Calculated properties

r2SCAN+rVV10 gives a single Au adatom at a close-packed step of Ag(100) (remark: this method missed its lab check on barriers) an energy barrier for adatom hops across the upper terrace of 0.631 eV, a hop barrier for an adatom attached at the step's foot, moving along the step of 0.375 eV, a step-descent barrier by hopping, from the upper step edge of 0.794 eV, a Schwoebel barrier for hopping over the step edge (descent saddle less terrace saddle) of 0.229 eV, a push-out barrier for step descent, from the upper edge of 0.498 eV and an additional step-edge barrier for exchange descent, taken as descent saddle energy minus terrace saddle energy of -0.068 eV.